Q: What does r²SCAN give for the Zn8ScIn8Al7O32(001) surface (Fmm2)?
A: The surface energy is 1.32 J/m².

Q: What does r²SCAN give for the Pd3Bi2As(310) surface (Cmc21)?
A: The surface energy is 0.67 J/m².

Q: What does r2SCAN+rVV10 give for the Sc3Cu2Ga(10-10) surface (P-3m1)?
A: The surface energy is 1.73 J/m².

Q: What does r²SCAN give for the (211) surface of BaAu2O4 (I41/a)?
A: The surface energy is 1.19 J/m².

Q: What does r²SCAN give for the Na6PdSn2(01-12) surface (R-3m)?
A: The surface energy is 0.37 J/m².

Q: What does r2SCAN+rVV10 give for the (0001) surface of MgAl10O16 (R3m)?
A: The surface energy is 1.47 J/m².

Task: estimate the r2SCAN+rVV10 result for the (401) surface of Ba3Mg2Bi4 (C2/m).
Answer: surface energy 0.57 J/m²

Q: What does r²SCAN give for the ZnScGaO4(10-11) surface (R3m)?
A: The surface energy is 1.20 J/m².